Calculated properties

At the r2SCAN meta-GGA level, an O atom (bonded to 1 In, 1 Ga and 1 Zn; 2.86 Å from the defect) at an O vacancy (charge 0; the missing O was bonded to 3 In; nearest metals In at 1.9 Å, In at 2.0 Å, In at 2.1 Å, Zn at 2.9 Å and Ga at 3.4 Å) in amorphous InGaZnO4 quenched at 3 K/ps (remark: such values missed their lab check; a learned potential made the glass) shows a ¹⁷O NMR quadrupolar coupling parameter C_Q of 4.76 MHz and a quadrupolar asymmetry parameter ηQ of 0.54.